First-principles data

[PBEsol] Sr2Au3Si [Pmm2, No. 25]: density of electronic states g(E) within roughly 0.4 eV on either side of the Fermi level = 0.457 states/eV per atom, highest zone-center phonon frequency of the computed cell = 324.4 cm^-1
[HSE12s] ScRhFeCd [I-4m2, No. 119] (remark: doubtful: it relaxed to a cell whose proportions differ from the given one's by over 8%): density of electronic states g(E) within roughly 0.4 eV on either side of the Fermi level = 0.470 states/eV per atom, spin polarisation of the electronic states near the Fermi level = -22.91 %, maximum site-projected spin moment = 3.422 Bohr magnetons
[r²SCAN-L] MnAu7 [I4/mmm, No. 139]: density of electronic states g(E) within roughly 0.4 eV on either side of the Fermi level = 0.371 states/eV per atom, maximum site-projected spin moment = 4.266 Bohr magnetons
[PBEsol] Zr4Nb4Sn3Ge [Amm2, No. 38]: density of electronic states g(E) within roughly 0.4 eV on either side of the Fermi level = 0.590 states/eV per atom, highest zone-center phonon frequency of the computed cell = 261.9 cm^-1
[LDA] Sc6As2PSe3 [C2/m, No. 12], +2.4% uniaxial strain along [100]: density of electronic states g(E) within roughly 0.4 eV on either side of the Fermi level = 0.390 states/eV per atom, strain energy = 5.029 meV/atom, σ (uniaxial, tension positive) = 3.616 GPa
[r2SCAN] TaVCu6Zn4 [I4/mmm, No. 139], at 5 GPa: density of electronic states g(E) within roughly 0.4 eV on either side of the Fermi level = 0.463 states/eV per atom
[r²SCAN+rVV10+SOC] HfAg [P4/nmm, No. 129]: density of electronic states g(E) within roughly 0.4 eV on either side of the Fermi level = 0.487 states/eV per atom
[LDA] WTiSn2S8 [C2/m]: density of electronic states g(E) within roughly 0.4 eV on either side of the Fermi level = 0.433 states/eV per atom
[HSE06] V4Mn2Ir5Ru [I4/mmm] (remark: doubtful: it relaxed to a cell whose proportions differ from the given one's by over 8%): density of electronic states g(E) within roughly 0.4 eV on either side of the Fermi level = 0.455 states/eV per atom, spin polarisation of the electronic states near the Fermi level = 85.22 %, maximum site-projected spin moment = 4.245 Bohr magnetons, energy relative to the composition-weighted average of V2MnRu3 and V2MnIr3 in their P4/mmm forms = -8.042 meV/atom
[mTASK] Au8OF6 [R-3, No. 148]: density of electronic states g(E) within roughly 0.4 eV on either side of the Fermi level = 0.335 states/eV per atom
[r2SCAN] InGa2NPAs [P1, No. 1]: density of electronic states g(E) within roughly 0.4 eV on either side of the Fermi level = 0.036 states/eV per atom, highest zone-center phonon frequency of the computed cell = 562.8 cm^-1, energy relative to the composition-weighted average of Ga3NPAs and In3NPAs in their Cm forms = 46.64 meV/atom
[PBEsol] SrYAl4 [F-43m, No. 216]: density of electronic states g(E) within roughly 0.4 eV on either side of the Fermi level = 0.543 states/eV per atom
[SOGGA] PtTe5 [P2/m, No. 10]: density of electronic states g(E) within roughly 0.4 eV on either side of the Fermi level = 0.377 states/eV per atom
[r²SCAN+SOC] BaSrCuO2Se [I4/mmm, No. 139], +1.5% biaxial strain in the (001) plane, other dimensions held: density of electronic states g(E) within roughly 0.4 eV on either side of the Fermi level = 0.337 states/eV per atom, strain energy = 5.785 meV/atom, average of the two in-plane principal stresses (tension taken as positive) = 3.000 GPa
[AM05] Zr2TaRu6Sn3 [Cmmm, No. 65]: density of electronic states g(E) within roughly 0.4 eV on either side of the Fermi level = 0.523 states/eV per atom
[r²SCAN+SOC] Co4Ni4AsP3 [I4mm, No. 107], at 5 GPa: density of electronic states g(E) within roughly 0.4 eV on either side of the Fermi level = 0.340 states/eV per atom